First-principles data

Calculations on monoclinic ordered NaGaTe₀.₅Se₁.₅ (space group C2) with SevenNet-0 (machine-learned potential) yield a lowest optical-branch frequency at the BZ center (negative for an imaginary mode) of 34.49 cm⁻¹. Calculations on tetragonal CaAgCuSi₂ (space group I4̄m2) with PET-MAD-S 1.6 (machine-learned potential) yield a compression modulus of 84 GPa. With DFT (PBEsol), we obtain for trigonal Pt₂CdB (space group P3̄m1) (remark: without LO-TO splitting) a highest optical phonon frequency at Γ of 489 cm⁻¹. Calculations on monoclinic Zr₂Mo₂CN (space group P2/m) with SG4 yield a near-Fermi-level density of states (DOS, window half-width ≈ 0.2 eV) of 0.437 states/eV per atom. With LAK, we obtain for tetragonal InGa₂Al₃P₆ (space group P4̄m2) a formation energy from the elements of -0.64 eV per atom. With DFT (PBEsol), we obtain for monoclinic CdAl₂GeSbAs₃ (space group Cm) a compression modulus of 62 GPa. Calculations on TaNbW2C2 (space group Pm) with DFT (r2SCAN) yield a resistivity ρ at 300 K of 13.7 micro-ohm cm. With PBEsol+DMFT, we obtain for MnRu3Ga2 (space group P-3m1) (on the lattice of MnNi3Ga2) a largest long-lived d-shell local moment in the paramagnetic state of 2.686 Bohr magnetons and a largest unscreened (instantaneous) d-shell local moment of 3.038 Bohr magnetons.